[PBE0-D3(BJ)] the gas-phase reaction Ti(NMe2)3(NEt2) → TiH(NMe2)3 + EtN=CHMe: imaginary frequency of the transition state (absolute value) = 109 1/cm, internuclear distance of the partially broken C-H bond in the activated complex = 2.138 Å, internuclear distance of the partially broken Ti-N bond in the activated complex = 2.492 Å, forming Ti-H bond length in the transition state = 1.784 Å
[PBE0-D3(BJ)] gas-phase reaction ZrCl3(NEt2) → ZrHCl3 + EtN=CHMe: imaginary frequency of the transition state (absolute value) = 198 1/cm, internuclear distance of the partially broken C-H bond in the activated complex = 1.910 Å, internuclear distance of the partially broken Zr-N bond in the activated complex = 2.292 Å, forming Zr-H bond length in the transition state = 1.882 Å
[ωB97M-V] the gas-phase reaction Se(vinyl)2 → SeH(vinyl) + C2H2: imaginary frequency of the transition state (absolute value) = 981 1/cm, internuclear distance of the partially broken C-H bond in the activated complex = 1.308 Å, internuclear distance of the partially broken Se-C bond in the activated complex = 2.678 Å, forming Se-H bond length in the transition state = 1.808 Å
[PBE0-D3(BJ)] gas-phase reaction Pt(CH3)3Cp → Pt(CH3)Cp + C2H6: magnitude of the imaginary frequency at the transition state = 560 1/cm, shortest Pt-C distance in the transition state (breaking bond) = 2.193 Å, longest Pt-C distance in the transition state (breaking bond) = 2.237 Å, C–C distance of the newly forming bond in the transition structure = 1.861 Å
[PBE0-D3(BJ)] gas-phase reaction Zn(iPr)2 → ZnH(iPr) + propene: imaginary frequency of the transition state (absolute value) = 854 1/cm, internuclear distance of the partially broken C-H bond in the activated complex = 1.633 Å, internuclear distance of the partially broken Zn-C bond in the activated complex = 2.093 Å, forming Zn-H bond length in the transition state = 1.671 Å
[ωB97M-V] gas-phase reaction CH2ICHO → CH2CO + HI (remark: spin-contaminated): magnitude of the imaginary frequency at the transition state = 1355 1/cm, carbon-hydrogen distance in the activated complex (bond being broken) = 1.251 Å, carbon-iodine distance in the activated complex (bond being broken) = 3.656 Å, I-H bond length in the transition state (forming bond) = 1.983 Å
[PBE0-D3(BJ)] gas-phase reaction Ti(N(CH3)2)4 → TiH(N(CH3)2)3 + CH3NCH2: magnitude of the imaginary frequency at the transition state = 85 1/cm, carbon-hydrogen distance in the activated complex (bond being broken) = 2.106 Å, titanium-nitrogen distance in the activated complex (bond being broken) = 2.59 Å, Ti-H bond length in the transition state (forming bond) = 1.776 Å
[PBE0-D3(BJ)] the gas-phase reaction Sr(dmap)2 + H2O → Sr(OH)(dmap) + Hdmap, dmap: 1-dimethylamino-2-propoxo: imaginary frequency of the transition state (absolute value) = 529 1/cm, internuclear distance of the partially broken O-H bond in the activated complex = 1.189 Å, internuclear distance of the partially broken Sr-O bond in the activated complex = 2.492 Å, forming O-H bond length in the transition state = 1.233 Å, forming Sr-O bond length in the transition state = 2.437 Å
[PBE0-D3(BJ)] the gas-phase reaction Ti(NEtMe)4 + H2O → Ti(NEtMe)3(OH) + HNEtMe: imaginary frequency of the transition state (absolute value) = 723 1/cm, internuclear distance of the partially broken O-H bond in the activated complex = 1.129 Å, internuclear distance of the partially broken Ti-N bond in the activated complex = 2.116 Å, forming N-H bond length in the transition state = 1.383 Å, forming Ti-O bond length in the transition state = 2.243 Å
[PBE0-D3(BJ)] gas-phase reaction BCl2(NHtBu) → BCl2(NH2) + Me2C=CH2: imaginary frequency of the transition state (absolute value) = 1241 1/cm, internuclear distance of the partially broken C-H bond in the activated complex = 1.205 Å, internuclear distance of the partially broken N-C bond in the activated complex = 2.448 Å, forming N-H bond length in the transition state = 1.669 Å
[PBE0-D3(BJ)] the gas-phase reaction Y(OEt)3 → Y(OH)(OEt)2 + C2H4: imaginary frequency of the transition state (absolute value) = 1480 1/cm, internuclear distance of the partially broken C-H bond in the activated complex = 1.595 Å, internuclear distance of the partially broken O-C bond in the activated complex = 1.654 Å, forming O-H bond length in the transition state = 1.121 Å
[PBE0-D3(BJ)] gas-phase reaction Zr(NHtBu)(NMe2)3 → Zr(NH2)(NMe2)3 + Me2C=CH2: imaginary frequency of the transition state (absolute value) = 1001 1/cm, internuclear distance of the partially broken C-H bond in the activated complex = 1.699 Å, internuclear distance of the partially broken N-C bond in the activated complex = 1.549 Å, forming N-H bond length in the transition state = 1.142 Å
[PBE0-D3(BJ)] gas-phase reaction Zn(C2H5)(dmap) → ZnH(C2H5) + CH3N(CH3)CH2C(CH3)O, dmap: 1-dimethylamino-2-propoxide: magnitude of the imaginary frequency at the transition state = 490 1/cm, carbon-hydrogen distance in the activated complex (bond being broken) = 1.725 Å, zinc-oxygen distance in the activated complex (bond being broken) = 2.249 Å, Zn-H bond length in the transition state (forming bond) = 1.666 Å
[PBE0-D3(BJ)] gas-phase reaction SiMe3(NHEt) → SiHMe3 + HN=CHMe: imaginary frequency of the transition state (absolute value) = 639 1/cm, internuclear distance of the partially broken C-H bond in the activated complex = 1.442 Å, internuclear distance of the partially broken Si-N bond in the activated complex = 2.207 Å, forming Si-H bond length in the transition state = 1.627 Å
[PBE0-D3(BJ)] the gas-phase reaction Al(iPr-amd)(C2H5)2 → Al(CH3CH(CH3)NC(CH2)NCH(CH3)CH3)(C2H5) + C2H6, iPr-amd: N,N'-diisopropylacetamidinate: magnitude of the imaginary frequency at the transition state = 1339 1/cm, carbon-hydrogen distance in the activated complex (bond being broken) = 1.517 Å, aluminum-carbon distance in the activated complex (bond being broken) = 2.238 Å, C-H bond length in the transition state (forming bond) = 1.415 Å
[PBE0-D3(BJ)] gas-phase reaction Ni(dmamp)2 + H2O → Ni(OH)(dmamp) + Hdmamp, dmamp: 1-dimethylamino-2-methyl-2-propoxo (remark: a ground state's spin is unsure): imaginary frequency of the transition state (absolute value) = 259 1/cm, internuclear distance of the partially broken O-H bond in the activated complex = 1.342 Å, internuclear distance of the partially broken Ni-O bond in the activated complex = 2.152 Å, forming O-H bond length in the transition state = 1.096 Å, forming Ni-O bond length in the transition state = 2.108 Å
[PBE0-D3(BJ)] gas-phase reaction Rh(acac)(cod) → Rh(CH3)(cod) + CH3C(O)CHCO, acac: acetylacetonate, cod: 1,5-cyclooctadiene (remark: a bond opens before this saddle, over an unknown barrier): magnitude of the imaginary frequency at the transition state = 392 1/cm, C···C distance in the TS, breaking bond = 1.942 Å, rhodium-oxygen distance in the activated complex (bond being broken) = 3.055 Å, Rh-C bond length in the transition state (forming bond) = 2.153 Å
[PBE0-D3(BJ)] gas-phase reaction V(OEt)4 → VH(OEt)3 + MeCHO: imaginary frequency of the transition state (absolute value) = 158 1/cm, internuclear distance of the partially broken C-H bond in the activated complex = 1.977 Å, internuclear distance of the partially broken V-O bond in the activated complex = 2.288 Å, forming V-H bond length in the transition state = 1.678 Å
[PBE0-D3(BJ)] gas-phase reaction AsH2(iBu) → AsH + isobutane: imaginary frequency of the transition state (absolute value) = 347 1/cm, internuclear distance of the partially broken As-H bond in the activated complex = 1.645 Å, internuclear distance of the partially broken As-C bond in the activated complex = 2.342 Å, forming C-H bond length in the transition state = 1.288 Å
[PBE0-D3(BJ)] gas-phase reaction SiMe3(NMe2) + HF → SiMe3F + HNMe2: imaginary frequency of the transition state (absolute value) = 252 1/cm, internuclear distance of the partially broken F-H bond in the activated complex = 1.391 Å, internuclear distance of the partially broken Si-N bond in the activated complex = 1.894 Å, forming N-H bond length in the transition state = 1.093 Å, forming Si-F bond length in the transition state = 2.254 Å
[PBE0-D3(BJ)] gas-phase reaction Ga(NEt2)3 → GaH(NEt2)2 + EtN=CHMe: imaginary frequency of the transition state (absolute value) = 689 1/cm, internuclear distance of the partially broken C-H bond in the activated complex = 1.692 Å, internuclear distance of the partially broken Ga-N bond in the activated complex = 2.034 Å, forming Ga-H bond length in the transition state = 1.728 Å
[PBE0-D3(BJ)] gas-phase reaction SnMe3(NMe2) → SnHMe3 + MeN=CH2: imaginary frequency of the transition state (absolute value) = 842 1/cm, internuclear distance of the partially broken C-H bond in the activated complex = 1.438 Å, internuclear distance of the partially broken Sn-N bond in the activated complex = 2.497 Å, forming Sn-H bond length in the transition state = 1.957 Å
[PBE0-D3(BJ)] the gas-phase reaction Si(NCO)4 + NH3 → Si(NCO)3(NH2) + HNCO: imaginary frequency of the transition state (absolute value) = 206 1/cm, internuclear distance of the partially broken N-H bond in the activated complex = 1.076 Å, internuclear distance of the partially broken Si-N bond in the activated complex = 2.456 Å, forming N-H bond length in the transition state = 1.604 Å, forming Si-N bond length in the transition state = 1.840 Å
[ωB97M-V] gas-phase reaction Mo(OtBu)4 → Mo(OH)(OtBu)3 + Me2C=CH2 (remark: a ground state's spin is unsure; the program warned about an electronic state): imaginary frequency of the transition state (absolute value) = 786 1/cm, internuclear distance of the partially broken C-H bond in the activated complex = 1.191 Å, internuclear distance of the partially broken O-C bond in the activated complex = 2.458 Å, forming O-H bond length in the transition state = 1.567 Å
[PBE0-D3(BJ)] gas-phase reaction ScEt3 + H2O → ScEt2(OH) + C2H6: imaginary frequency of the transition state (absolute value) = 325 1/cm, internuclear distance of the partially broken O-H bond in the activated complex = 1.089 Å, internuclear distance of the partially broken Sc-C bond in the activated complex = 2.315 Å, forming C-H bond length in the transition state = 1.658 Å, forming Sc-O bond length in the transition state = 2.147 Å
[PBE0-D3(BJ)] gas-phase reaction ZnCl2 + HF → ZnFCl + HCl: imaginary frequency of the transition state (absolute value) = 167 1/cm, internuclear distance of the partially broken F-H bond in the activated complex = 1.463 Å, internuclear distance of the partially broken Zn-Cl bond in the activated complex = 2.500 Å, forming Cl-H bond length in the transition state = 1.376 Å, forming Zn-F bond length in the transition state = 1.828 Å
[PBE0-D3(BJ)] gas-phase reaction VO(OiPr)3 → V(O)H(OiPr)2 + Me2CO: imaginary frequency of the transition state (absolute value) = 190 1/cm, internuclear distance of the partially broken C-H bond in the activated complex = 1.971 Å, internuclear distance of the partially broken V-O bond in the activated complex = 2.229 Å, forming V-H bond length in the transition state = 1.673 Å
[PBE0-D3(BJ)] gas-phase reaction BiH2(iBu) → BiH3 + Me2C=CH2: imaginary frequency of the transition state (absolute value) = 775 1/cm, internuclear distance of the partially broken C-H bond in the activated complex = 1.342 Å, internuclear distance of the partially broken Bi-C bond in the activated complex = 2.980 Å, forming Bi-H bond length in the transition state = 2.009 Å
[PBE0-D3(BJ)] gas-phase reaction Ru(EtCp)2 + NH3 → Ru(EtCp)(NH2) + EtCpH: imaginary frequency of the transition state (absolute value) = 918 1/cm, internuclear distance of the partially broken N-H bond in the activated complex = 1.475 Å, internuclear distance of the partially broken Ru-C bond in the activated complex = 2.960 Å, forming C-H bond length in the transition state = 1.248 Å, forming Ru-N bond length in the transition state = 2.074 Å
[PBE0-D3(BJ)] the gas-phase reaction SiCl3(NEtMe) → SiHCl3 + MeN=CHMe: imaginary frequency of the transition state (absolute value) = 651 1/cm, internuclear distance of the partially broken C-H bond in the activated complex = 1.844 Å, internuclear distance of the partially broken Si-N bond in the activated complex = 1.813 Å, forming Si-H bond length in the transition state = 1.613 Å
[PBE0-D3(BJ)] the gas-phase reaction Ru(iPr-amd)2(CO)2 + NH3 → Ru(NH2)(iPr-amd)(CO)2 + HiPr-amd, iPr-amd: N,N'-diisopropylacetamidinato: imaginary frequency of the transition state (absolute value) = 753 1/cm, internuclear distance of the partially broken N-H bond in the activated complex = 1.306 Å, internuclear distance of the partially broken Ru-N bond in the activated complex = 3.301 Å, forming N-H bond length in the transition state = 1.222 Å, forming Ru-N bond length in the transition state = 2.112 Å
[PBE0-D3(BJ)] gas-phase reaction AsH2(NHtBu) → AsH2(NH2) + Me2C=CH2: imaginary frequency of the transition state (absolute value) = 1181 1/cm, internuclear distance of the partially broken C-H bond in the activated complex = 1.699 Å, internuclear distance of the partially broken N-C bond in the activated complex = 1.615 Å, forming N-H bond length in the transition state = 1.140 Å